Calculated properties

At the r2SCAN with HSE06 band edges level, the AlN(0001)/MgAg interface (remark: this method failed its lab check) shows an electron barrier of 2.43 eV and a hole barrier of 3.17 eV.